Computed values

compound, space group, theory, result
BaCo₆Ga₁₂, #166, r²SCAN, EFG Vzz (Ba) 3.71 ×10²¹ V/m²; asymmetry parameter η of the Ba EFG tensor 0.00; abs(CQ) for Ba 21.2 MHz; highest NQR transition frequency for Ba 10.6 MHz; EFG Vzz (Co) -0.65 ×10²¹ V/m²; asymmetry parameter η of the Co EFG tensor 0.64
CsSnICl2, P21/m, r2SCAN+rVV10, EFG Vzz (I) 39.0 ×10²¹ V/m²; asymmetry parameter η of the I EFG tensor 0.12; abs(CQ) for I 648 MHz; highest NQR transition frequency for I 194 MHz; EFG Vzz (Cl) 12.4 ×10²¹ V/m²; asymmetry parameter η of the Cl EFG tensor 0.06
CaV₄O₁₀, #25, r2SCAN+U, EFG Vzz (Ca) -3.16 ×10²¹ V/m²; asymmetry parameter η of the Ca EFG tensor 0.04; abs(CQ) for Ca 3.12 MHz; highest NQR transition frequency for Ca 0.668 MHz
CrMnInC, #164, r²SCAN, EFG Vzz (Cr) 1.46 ×10²¹ V/m²; asymmetry parameter η of the Cr EFG tensor 0.00; abs(CQ) for Cr 5.29 MHz; highest NQR transition frequency for Cr 2.65 MHz; EFG Vzz (Mn) -0.56 ×10²¹ V/m²; asymmetry parameter η of the Mn EFG tensor 0.00
CaHfSe₃, #194, r2SCAN+rVV10, EFG Vzz (Ca) 1.35 ×10²¹ V/m²; asymmetry parameter η of the Ca EFG tensor 0.00; abs(CQ) for Ca 1.34 MHz; highest NQR transition frequency for Ca 0.286 MHz; EFG Vzz (Hf) -14.5 ×10²¹ V/m²; asymmetry parameter η of the Hf EFG tensor 0.00
TiCo₄Pt, #216, r²SCAN, EFG Vzz (Ti) 0.00 ×10²¹ V/m²; EFG Vzz (Co) -5.43 ×10²¹ V/m²; asymmetry parameter η of the Co EFG tensor 0.00; abs(CQ) for Co 55.2 MHz; highest NQR transition frequency for Co 11.8 MHz; EFG Vzz (Pt) 0.00 ×10²¹ V/m²
HfTi₂Ni₃PdAs₄, #6, r²SCAN, EFG Vzz (Hf) -10.1 ×10²¹ V/m²; asymmetry parameter η of the Hf EFG tensor 0.18; abs(CQ) for Hf 822 MHz; highest NQR transition frequency for Hf 175 MHz
Zr₂NiCu₃Al₂, #156, r²SCAN, EFG Vzz (Ni) 1.56 ×10²¹ V/m²; asymmetry parameter η of the Ni EFG tensor 0.00; abs(CQ) for Ni 6.12 MHz; highest NQR transition frequency for Ni 3.06 MHz
Zr₄AgAu₃, #99, r²SCAN, EFG Vzz (Ag) -5.42 ×10²¹ V/m²; asymmetry parameter η of the Ag EFG tensor 0.00
RbZn₂AsH₂, #63, r²SCAN, EFG Vzz (Rb) 1.02 ×10²¹ V/m²; asymmetry parameter η of the Rb EFG tensor 0.01; abs(CQ) for Rb 3.29 MHz; highest NQR transition frequency for Rb 1.65 MHz; EFG Vzz (Zn) -2.55 ×10²¹ V/m²; asymmetry parameter η of the Zn EFG tensor 0.15
Au3Bi, P63/mmc, r²SCAN, EFG Vzz (Bi) -20.3 ×10²¹ V/m²; asymmetry parameter η of the Bi EFG tensor 0.00; abs(CQ) for Bi 207 MHz; highest NQR transition frequency for Bi 34.5 MHz
Ra₂YbTaO₆, #225, r²SCAN, EFG Vzz (Ra) -0.28 ×10²¹ V/m²; asymmetry parameter η of the Ra EFG tensor 0.00; EFG Vzz (Ta) -0.51 ×10²¹ V/m²; asymmetry parameter η of the Ta EFG tensor 0.00; abs(CQ) for Ta 39.2 MHz; highest NQR transition frequency for Ta 8.40 MHz